DFT results

1. MnH2 in I4/mmm, at 5 GPa: HSE06 (remark: not the ground state) electronic DOS in a window of about ±0.4 eV centered on the Fermi energy 0.201 states/eV per atom, largest local spin magnetic moment μ_spin 3.032 Bohr magnetons
2. tetragonal Fe2Co2Al3Si in P4/mmm, 8% unlike-species pairs, P4/mmm ordering: N12 (remark: doubtful: the run may have ended in a false, metastable or unconverged electronic or spin state) spin polarization near the Fermi level -19.61 %
3. tetragonal GeHf2C2Sn in I-4m2: PBEsol calculated density 8.519 g cm⁻³, mean distance to the closest neighbouring atom 2.238 Å, a 3.408 Å, length of lattice vector c 19.21 Å, mean bond length between the Hf site and its 2 nearest neighbours 2.120 Å
4. MnHfSb2 in P-3m1: HSE06 net magnetization 1.15 Bohr magnetons per atom
5. monoclinic Mg2Pd5Ag3Au2 in Cm, under 7.5 GPa pressure: EAM (force field) atomic volume 15.7 Å³/atom
6. tetragonal ordered In0.5Al0.5P in P-4m2, +2% uniaxial strain parallel to [001]: MACE-MPA-0 (machine-learned potential) atomic volume 23.6 Å³/atom
7. orthorhombic Ag2HgPbS2Te2 in Aem2, lattice fixed to that of Ag2HgGeS2Te2: HSE06 calculated lowest direct band-gap energy E_dir 0.262 eV, median of the optical transition energies 1.601 eV
8. rhombohedral Sb2Se2Te in R-3m, under 1 GPa pressure: HSE06+D3 calculated lowest direct band-gap energy E_dir 0.703 eV